Calculated properties

At the r2SCAN level, PtPuH6 (R-3m) shows a mean Pu Bader volume of 21.0 Å³, a mean Pt Bader volume of 18.9 Å³ and a mean H Bader volume of 5.9 Å³. At the r2SCAN level, AlCu5Si (Cmcm) shows a mean Cu Bader volume of 13.2 Å³, a mean Al Bader volume of 7.7 Å³ and a mean Si Bader volume of 13.4 Å³. According to r2SCAN, Zn2Pd (C2/c) has a mean Pd Bader volume of 17.4 Å³ and a mean Zn Bader volume of 12.3 Å³. At the r2SCAN level, K3SeO4F (I4/mcm) shows a mean K Bader volume of 19.0 Å³, a mean Se Bader volume of 8.2 Å³, a mean O Bader volume of 17.1 Å³ and a mean F Bader volume of 17.6 Å³. At the r2SCAN level, AuNi9Nb2 (P4/mmm) shows a mean Nb Bader volume of 12.1 Å³, a mean Ni Bader volume of 11.5 Å³ and a mean Au Bader volume of 17.1 Å³. At the r2SCAN level, Au2PdBa8 (C2/m) shows a mean Ba Bader volume of 47.8 Å³, a mean Pd Bader volume of 48.4 Å³ and a mean Au Bader volume of 54.5 Å³. According to r2SCAN, CaCo2GeC (Cmcm) has a mean Ca Bader volume of 11.8 Å³, a mean Co Bader volume of 12.9 Å³, a mean Ge Bader volume of 17.3 Å³ and a mean C Bader volume of 12.9 Å³. According to r2SCAN, Al3CuPd4 (P4/mmm) has a mean Pd Bader volume of 20.2 Å³, a mean Cu Bader volume of 11.5 Å³ and a mean Al Bader volume of 6.3 Å³. At the r2SCAN level, La4O2Se3 (C2/m) shows a mean La Bader volume of 22.0 Å³, a mean O Bader volume of 14.2 Å³ and a mean Se Bader volume of 33.2 Å³. At the r2SCAN level, ZrLi6KO6 (R-3m) shows a mean K Bader volume of 18.0 Å³, a mean Li Bader volume of 2.9 Å³, a mean Zr Bader volume of 10.2 Å³ and a mean O Bader volume of 16.8 Å³. At the r2SCAN level, Au4RhSc5 (P4/mmm) shows a mean Sc Bader volume of 10.8 Å³, a mean Rh Bader volume of 24.9 Å³ and a mean Au Bader volume of 27.3 Å³. At the r2SCAN+rVV10 level, ScAgCaTe3 (P2_1/m) shows a mean Ag Bader volume of 20.4 Å³, a mean Ca Bader volume of 15.1 Å³, a mean Sc Bader volume of 11.8 Å³ and a mean Te Bader volume of 39.6 Å³.